{"formula": "TaNbH2Se4", "sg": "P-6m2, No. 187", "xc": "r2SCAN+rVV10", "volume [Å³ per atom]": 17.0}